PBEsol predicts that a neutral rhodium-site vacancy in hexagonal ScRh3B4 in P6_3/m (pure-element reservoirs, 32-atom supercell) has a formation energy of 3.6 eV. rSCAN predicts that monoclinic TlIn2N3O6 in C2 (remark: doubtful: the cell and its end members may not have kept one structure) has an enthalpy of mixing ΔH_mix from the P3121 end members TlNO2 and InNO2 of -1.007 meV/atom. MS-PBEl predicts that tetragonal Mg2PdBi in P4/mmm (remark: doubtful: it includes the strain energy of another functional's geometry) has a formation energy from the elements of -0.4 eV/atom. PBEsol predicts that SrAgAuSnSe4 in C2 has a V/N of 26 A^3/atom. r2SCAN+SOC predicts that the (11-20) surface of AgGaTe2 in R3m (6.7 Å film) has a surface energy of 0.2 J/m². PBEsol predicts that AgCuGa2TeSe3 in P1 has a V/N of 24 A^3/atom. PBEsol predicts that monoclinic Pb2Cd2Sn4Te3S5 in Cm has an enthalpy of mixing ΔH_mix from the Imma end members PbCdSn2Te4 and PbCdSn2S4 of 16.97 meV/atom. r2SCAN gives substitutional sulfur on the oxygen site (site 1 of 3) in triclinic CuB2SnO6 in P-1 (1 out of 18) an a-axis length of 4.714 Å, a unit-cell parameter b of 4.771 Å, a unit cell dimension c of 5.672 Å, a ⟨dNN⟩ at the dopant site of 1.805 Å and a volumetric strain based on volume per atom of 5.744 %. Stillinger-Weber (force field) gives monoclinic Cd4Zn2Se3STe2 in Cm a compression modulus of 58 GPa. PBEsol predicts that substitutional lead on the niobium site (12-fold site) in tetragonal Nb3B2 in P4/mbm (4.17% Pb doping) has an electronic density of states near the Fermi level (within about 0.4 eV) of 0.314 states/eV per atom. r2SCAN predicts that a (100)-oriented surface of orthorhombic YNiAl2 in Cmmm (slab thickness = 6.2 Å) has an electronic density of states near the Fermi level (within about 0.2 eV) of 0.710 states/eV per atom. PBEsol+DMFT gives a (001)-oriented surface of orthorhombic VCr2Pt8 in Immm (slab thickness = 5.8 Å) a calculated Eg of 0.0 eV. PBEsol predicts that VCo2Pt in P4/mmm has an electronic density of states near the Fermi level (within about 0.4 eV) of 0.924 states/eV per atom, a spin polarization P close to the Fermi level of -20.44 % and a maximum atom-resolved spin moment of 0.622 Bohr magnetons. PBEsol gives substitutional manganese on the vanadium site in hexagonal Nb3VS6 in P6_322 (1 out of 4) an a-axis length of 5.723 Å, a unit cell dimension c of 12.03 Å, a ⟨d⟩ from the doped site to its 6 NNs of 2.421 Å and a volumetric strain based on volume per atom of 0.281 %. HSE06 gives orthorhombic LaYO3 in Pmn2_1 a mean La–neighbor distance (7 nearest neighbors) of 2.501 Å. PBEsol predicts that monoclinic SrCaRuCuZn6 in Cm has an electronic density of states near the Fermi level (within about 0.4 eV) of 0.472 states/eV per atom.